Simulation summary

When the reaction Hf(OtBu)4 → Hf(OtBu)3* + OtBu* (Hf(OtBu)4 = tetrakis(tert-butoxo)hafnium) at a full inhibitor layer of butylphosphonic acid (bound by BuPO3H2 → PC4H10O3* + ½ H2; 5.7 per nm²) on clean (0001) facet of Ru (in-plane cell area 1.57 nm², pressure of the gas 10 Pa) is calculated with transition-state theory on r2SCAN+rVV10 (remark: not checked against measurements; a surface atom is drawn up, over an unknown barrier; from a constrained structure, not a true saddle; the final products' energy is unknown; the reference layer relaxed to a lower form; with estimated vibrations), the log₁₀ of the net reaction rate per surface site (s⁻¹) at 150 °C, side reactions ignored is -83.3, the log₁₀ of the net reaction rate per surface site (s⁻¹) at 250 °C, side reactions ignored is -68.4 and the log₁₀ of the net reaction rate per surface site (s⁻¹) at 350 °C, side reactions ignored is -58.2.